Calculated properties

crystal  space group  case  functional  remark  ΔE relative to the C2 configuration [meV per atom]
ordered Zr₀.₅Ti₀.₅N  C2/m  -  SevenNet-0 (machine-learned potential)  -  1.178
Hg2Sn2AsSb3  Fmm2  -  PBEsol+D3(BJ)  doubtful: it includes the strain energy of another functional's geometry  13.31
AgCuAuI2Br2  Ama2  -  r2SCAN-L  doubtful: it includes the strain energy of another functional's geometry  14.14
Ga₂Al₂PSb₃  P1  P1 ordering, 42% unlike pairs  HSE06  -  9.591
Ag₂HgGeSe₂Te₂  P1  P1 ordering, 50% unlike pairs  PBEsol  -  56.43
Ca2FeRu3Si2P2  Ima2  -  mBEEF  doubtful: it includes the strain energy of another functional's geometry  -3.952
MgCdZnSe₂S  P1  P1 ordering, 50% unlike pairs  SevenNet-l3i5 (machine-learned potential)  -  -0.847
Li₂InGaSe₂Te₂  P1  -  WC  doubtful: it includes the strain energy of another functional's geometry  40.25
CoAlCl₆  C2/c  -  SCAN+rVV10  doubtful: it includes the strain energy of another functional's geometry  2.146
Y3Sc3C2  C2/m  C2/m order with 61% unlike pairs  HSE06  doubtful: it includes the strain energy of another functional's geometry  -18.81
HgZn₂Cd₂STe₄  P1  P1 ordering, 50% unlike pairs  PET-OMat-S (machine-learned potential)  -  10.18
Cd₃ZnTe₂Se₂  Fmm2  P1 ordering, 67% unlike pairs  Stillinger-Weber (force field)  -  5.445
Mg₂Cd₂TeSe₃  Fmm2  -  HSE06  -  0.724
Mg₂Sn₂PAs₃  Cc  -  HSE06  doubtful: it includes the strain energy of another functional's geometry  40.45
GaAlBAs2P  P1  P1 order with 56% unlike pairs  LAK  doubtful: it includes the strain energy of another functional's geometry  -0.395
B₅P₂AsSb₂  P1  P1 ordering, 56% unlike pairs  AM05  doubtful: it includes the strain energy of another functional's geometry  7.191
Cu₂CdSnS₂Se₂  P1  P1 ordering, 67% unlike pairs  r2SCAN  -  4.409
As₂SO₂  P1  P1 ordering, 56% unlike pairs  r2SCAN+D3(BJ)  -  -20.19
Cd₂Si₂PAs₃  C2  P1 ordering, 67% unlike pairs  r2SCAN  -  -0.001
Li₂Al₂SeS₃  Fmm2  P1 ordering, 67% unlike pairs  r2SCAN  -  23.42
Cu2Ga2SeTe3  Cm  -  PBEsol  doubtful: it relaxed to a cell whose proportions differ from the given one's by over 8%  25.15
Be₂Si₂P₃As  Pm  P1 ordering, 50% unlike pairs  MN15  doubtful: it includes the strain energy of another functional's geometry  84.64
Cu₂Ga₂STe₃  P1  P1 ordering, 50% unlike pairs  MACE-MPA-0 (machine-learned potential)  -  0.000
Cu₂ZnSnS₂Se₂  P1  P1 ordering, 50% unlike pairs  r2SCAN  -  5.222
SrAu₂GeS₂Se₂  P1  -  r2SCAN  doubtful: the cells may differ in a second way, such as a distortion that only some of them made, so their differences needn't come from the stated change  -9.180
Zn₂Cd₂S₂SeTe  Fmm2  -  PBE0  doubtful: it includes the strain energy of another functional's geometry  9.122
Y₃LuS₄Te₂  P1  Cm ordering  HSE06  doubtful: it includes the strain energy of another functional's geometry  0.114
Ag₂Ga₂STe₃  P1  P1 ordering, 58% unlike pairs  HSE06  doubtful: it includes the strain energy of another functional's geometry  57.05
MgLi₂SiS₂Se₂  Fmm2  -  PBEsol  -  4.954
YScN₂  R-3m  -  LDA  -  -9.626
KAlSeS  P-1  P-1 ordering, 43% unlike pairs  HSE06  -  -0.823
NbWCu₂Al₄  C222  C222 ordering  HSE12s  doubtful: it includes the strain energy of another functional's geometry  -1.288